[DFT (r2SCAN)] Ti3Ir2Pd (space group P4/mmm), neutral Ti-on-Pd antisite, 24-atom cell: density of states within about 0.4 eV of the Fermi level = 1.016 states/eV per atom
[AM05] Cu4Zr6ScY (space group #107): density of states within about 0.4 eV of the Fermi level = 0.914 states/eV per atom